Computed values

r2SCAN gives a Co₃In/ZrO₂ gate stack (remark: a learned potential made the glass) a separated-electrode WF of 4.206 eV and an unrelaxed work of separation of 0.801 J m-2.

r2SCAN+rVV10 predicts that a film of W (110) on Ti-ended Ti₂SC (0001) has an interface separation energy of 4.93 J m-2, a work of adhesion Wad (at most 2γ_metal) of 4.93 J m-2, a contact angle of 75 deg and a separation between the metal and substrate slabs of 2.39 Å.

r2SCAN+rVV10 with HSE06 band edges predicts that a tetragonal PdSe (110)/tetragonal MgH₂ (110) stack has a valence-band edge of PdSe above that of MgH₂ of 1.76 eV and a conduction-band edge of PdSe above that of MgH₂ of -2.21 eV.

r2SCAN+rVV10 with HSE06 band edges predicts that a PbFCl-type LaSF (001)/monoclinic XeF₄ (102̄) stack has a valence-band edge of LaSF above that of XeF₄ of 2.02 eV and a conduction-band edge of LaSF above that of XeF₄ of -0.27 eV.

r2SCAN+rVV10 gives rhombohedral NaTmS₂ (101̄4) grown on orthorhombic Ag₂SeO₄ (011) a work of separation per unit area of 0.95 J m-2, a smallest cross-interface atomic separation of 2.20 Å and a potential step due to the interface dipole of -0.41 eV.

r2SCAN+rVV10 with HSE06 band edges gives HfNI on HfS2 (remark: this method failed a lab check: barrier for holes) a valence-band edge of HfS₂ above that of HfNI of -1.645 eV.

r2SCAN gives La in place of Si at the interface of SiO2 on Si(001), model with a dimer (1.69×10¹⁴ per cm²) (remark: energies inside the insulator are largely the cost of charging the slab; a lone dopant may differ; an idealized interface; this method failed its lab check) a dopant energy on the Si sublattice deep inside SiO₂, relative to the primary interface site of 3.24 eV.

r2SCAN predicts that Bi dissolved in Ni at 550 K has a grain boundary segregation free energy of -1.131 eV, an E_seg,min of -1.526 eV and a solute misfit volume of 12.574 Å³.

r2SCAN+rVV10 gives a cubic InP (110)/tetragonal CuInSe₂ (110) stack (remark: this method missed its lab check) a conduction-band edge of InP above that of CuInSe₂ of 0.53 eV.

r2SCAN+rVV10 predicts that hexagonal MoS₂ (0001) grown on tetragonal AlGaAs₂ (112) [zincblende (110)] has a work of separation per unit area of 0.25 J m-2, a smallest cross-interface atomic separation of 3.43 Å and a potential step due to the interface dipole of 0.12 eV.

r2SCAN+rVV10 gives I-42d AgInSe2(110) on I41/amd CaCrO4(101) a work of separation per unit area of 0.46 J m-2, a smallest cross-interface atomic separation of 2.23 Å and a potential step due to the interface dipole of 1.87 eV.

r2SCAN with HSE06 band edges predicts that Rh₂P on AlN (0001̄) (remark: this method failed its lab check) has a ΦBn of 2.13 eV and a ΦBp of 3.48 eV.

r2SCAN+rVV10 gives a film of Tl (0001) on ZnO (112̄0) (remark: this method failed a lab check: a work of adhesion's change between two substrates) an interface separation energy of 0.79 J m-2, a work of adhesion Wad (at most 2γ_metal) of 0.79 J m-2 and a contact angle of 46 deg.

r2SCAN+rVV10 predicts that tetragonal Ti₅Te₄ (110) grown on rhombohedral Bi₂Se₃ (0001) has a smallest cross-interface atomic separation of 2.70 Å and a potential step due to the interface dipole of -0.84 eV.

r2SCAN with HSE06 band edges predicts that YIn on GaSb (110) (remark: this method failed its lab check) has a ΦBn of 0.28 eV and a ΦBp of 0.26 eV.

r2SCAN predicts that antimony replacing silicon at the interface between ZrSi₂(010) and Si(001) (sheet concentration of 1.69×10¹⁴ atoms/cm²) (remark: the contact is strongly strained; an idealized interface; this method failed its lab check) has a relative energy when substituting for Si in the bulk-like region of Si (main interface site = 0) of 0.63 eV, a ΔE (substituting for Si in Si atomic layer 7, with respect to the main interfacial site) of 0.60 eV, a ΔE (substituting for Si in Si atomic layer 3, relative to the main interface site) of 0.40 eV, a relative energy (Si site in the 2nd Si atomic layer vs. main interface site) of 0.36 eV, an energy change on moving the impurity from the main interface site to a substitutional site in the first silicon atomic layer of 0.48 eV and a dopant energy on the Si lattice site in the second ZrSi₂ atomic layer from the interface, relative to the primary interface site of 0.00 eV.

r2SCAN+rVV10 with dielectric-dependent hybrid r2SCAN band edges predicts that a tetragonal ZnSnP₂ (100)/cubic Si (100) stack, lattice match 3 (remark: this method missed its lab check) has a valence-band edge of ZnSnP₂ above that of Si of 0.01 eV and a conduction-band edge of ZnSnP₂ above that of Si of 0.68 eV.

r2SCAN+rVV10 gives a film of Zr (0001) on CoSi (001) (remark: this method failed its lab check) an interface separation energy of 4.11 J m-2, a work of adhesion Wad (at most 2γ_metal) of 3.90 J m-2 and a contact angle of 0 deg.

r2SCAN with HSE06 band edges gives TiPt8 on GaAs(110) (remark: this method failed its lab check) a ΦBn of 0.56 eV and a ΦBp of 0.66 eV.

r2SCAN predicts that interstitial hydrogen segregated at the Sc₃Si₅(112̄0)/Si(001) interface (sheet concentration of 1.12×10¹⁴ atoms/cm²) (remark: an idealized interface; this method failed its lab check) has a Schottky barrier height for electrons of 0.06 eV and a ΦBp of 0.71 eV.

r2SCAN+rVV10 predicts that TiO₂ (110) [P4₂/mnm] grown on hexagonal CdS (112̄0) has a work of separation per unit area of 0.28 J m-2, a smallest cross-interface atomic separation of 2.43 Å and a potential step due to the interface dipole of -0.53 eV.

r2SCAN with HSE06 band edges gives a Ca₃Ru/HfO₂ gate stack (remark: a learned potential made the glass; doubtful) a ΦBp of 4.581 eV.

r2SCAN predicts that P impurity on the Si site at the Al(001)/Si(001) interface (sheet concentration of 1.69×10¹⁴ atoms/cm²) (remark: a lone dopant may differ; an idealized interface; this method failed its lab check) has a Schottky barrier height for electrons of 0.52 eV and a ΦBp of 0.26 eV.

HSE06 predicts that a tetragonal AlInAs₂ (112) [zincblende (110)]/cubic InAs (110) stack, lattice match 2 (remark: not checked against measurements) has a valence-band edge of AlInAs₂ above that of InAs of -0.24 eV and a conduction-band edge of AlInAs₂ above that of InAs of 0.89 eV.